DFT results

| compound | space group | method | colour CIELAB (L*) | colour CIELAB (a*) | colour CIELAB (b*) | colour CIELAB (C*) |
|---|---|---|---|---|---|---|
| MgAgAu2 | I-4m2 | DFT (r2SCAN) | 92 | -6 | 29 | 30 |
| Pd3Bi | Pmmn | DFT (r2SCAN) | 81 | 1 | 5 | 5 |
| Cu3Ga8Pt2 | Cmmm, No. 65 | DFT (r2SCAN) | 84 | 0.00 | 1 | 1 |
| BaIn6Rh | P4/mmm, No. 123 | DFT (r2SCAN) | 81 | 0.00 | -2 | 2 |